[HSE06] C (Fd-3m), complex of oxygen at a substitutional site and magnesium at a substitutional site, charge 0, spin 1, about Cs symmetry, nucleus: C with 3 C at 1.48 to 1.51 Å and 1 Mg at 1.83 Å, 3.23 Å from the atom with the most spin, mean of 2 alike (remark: the ground state is unsure): isotropic ¹³C hyperfine coupling constant = 11.0 MHz, ¹³C anisotropic hyperfine parameter b (A∥ = a + 2b) = 7.37 MHz, Voronoi atomic spin population ρ = 0.115 electrons, s contribution to the site's PAW-sphere spin magnetisation = 0.005 electrons, spin-up minus spin-down p occupation in the atom's PAW sphere = 0.077 electrons
[PBEsol on HSE06 geometries] 4H-SiC (P63mc), As on Si's site next to vanadium (V, which isn't a vacancy) on Si's site, 4H polytype, charge +1, spin 1/2, on the hexagonal site of Si and the quasi-cubic site of Si, about Cs symmetry, nucleus: C with 2 Si at 1.90 Å, 1 As at 1.91 Å and 1 V at 2.02 Å, 2.02 Å from the atom with the most spin: isotropic ¹³C hyperfine coupling constant = -15.6 MHz, ¹³C anisotropic hyperfine parameter b (A∥ = a + 2b) = 1.05 MHz, Voronoi atomic spin population ρ = 0.005 electrons